Simulation summary

We ran r2SCAN on a complex of Te replacing As and Sn replacing Ga (Te_{As}–Sn_{Ga}) in ZB GaAs and found that its lowest calculated energy vs. the NN pair (charge +2, separation 4.7 Å) is -0.24 eV.